First-principles data

formula	space group	functional	E_form [eV per atom]
Mg9Zn2O10(OH)F	P21/m	r2SCAN+rVV10	-2.73
Ni6IrO8	Fm-3m	DFT-r2SCAN	-1.03